Q: What does optB86b-vdW give for Mo2TeI2 (Cmcm)?
A: The exfoliation energy normalised by in-plane area is 16.7 meV/Å².

Task: estimate the r2SCAN+rVV10 result for HfTi3S6 (#148).
Answer: volumetric mass density 4.69 g/cm³, formation energy ΔEcp relative to the most competing phases 27 meV/atom, cohesive energy (E_coh) 5.68 eV/atom and DOS(EF) 0.48 per eV per atom

Task: estimate the revTPSS result for Co3Si (#225).
Answer: highest magnetic moment on any atom 1.45 μB, magnetization 1.01 T, unsigned degree of spin polarisation at EF 46 % and ferromagnetic stabilization energy relative to the lowest competing magnetic order 117 meV per magnetic atom

Q: What does hybrid DFT (HSE06) give for Pd2GaAlGe4Ir4Te6 (#4)?
A: The calculated band gap Eg is 0.77 eV.

Q: What does hybrid DFT (HSE06) give for Zr2CuAs (P21/m)?
A: The calculated band gap Eg is 0.00 eV.

Task: estimate the DFT (r2SCAN) result for the (110) facet of NaBaAgSiO4 (#19) (on: anion).
Answer: CO adsorption energy at an anion site -1.33 eV

Q: What does DFT (r2SCAN) give for V2WRe4Al (#139)?
A: The total magnetic moment per atom is 0.00 Bohr magnetons per atom.

Q: What does DFT (r2SCAN) give for La3Ru2Sn3 (#12)?
A: The total magnetic moment per atom is 0.00 Bohr magnetons per atom.

Task: estimate the DFT (r2SCAN) result for Ga2Ti2O7 (#15).
Answer: cell volume per atom 12.4 A^3/atom

Q: What does DFT (r2SCAN) give for Ba2CeBiO6 (#2)?
A: The bulk modulus is 116 GPa.

Q: What does DFT (r2SCAN) give for BeZnP4 (#14)?
A: The volumetric mass density is 3.08 g/cm³, the formation energy ΔEcp relative to the most competing phases is -12 meV/atom and the cohesive energy (E_coh) is 3.51 eV/atom.

Task: estimate the DFT (r2SCAN) result for Ti14Nb5O4N17 (#156).
Answer: total magnetic moment per atom 0.00 Bohr magnetons per atom

Q: What does DFT (r2SCAN) give for InAlP2 (#26)?
A: The modulus of elasticity in shear is 41 GPa and the E is 105 GPa.

Task: estimate the DFT (r2SCAN) result for SiC (#156).
Answer: formation energy per atom -0.17 eV/atom
In experiments on SiC (3C, F-43m), the formation enthalpy is -62.7 kJ/mol, or -0.325 eV/atom (298 K).

Task: estimate the hybrid DFT (HSE06) result for Ga2Si2O7 (#2) (spin-restricted).
Answer: calculated direct band gap 6.01 eV and volumetric mass density 4.19 g/cm³

Q: What does hybrid DFT (HSE06) give for Ba6Sb2Te3 (R-3c)?
A: The calculated band gap Eg is 1.32 eV.